crystal; space group; system; functional; result
ordered AgInSe0.5S1.5; C2; ε_biax = +0.5% in the (001) plane; r2SCAN; lowest optical phonon frequency at Γ (imaginary shown as negative) 27.56 cm-1
MgSc2SnO6; R3; at 4 GPa; PBEsol; "lowest optical phonon frequency at Γ (imaginary shown as negative) 192.0 cm-1; one-third of the trace of the high-frequency dielectric tensor 4.353; mean long-wavelength refractive index 2.086; n_e − n_o -0.064"
SrCaCd; P4/nmm; -; r2SCAN; lowest optical phonon frequency at Γ (imaginary shown as negative) 57.82 cm-1
CsMgBeCl5; P1; -; r2SCAN; lowest optical phonon frequency at Γ (imaginary shown as negative) 40.95 cm-1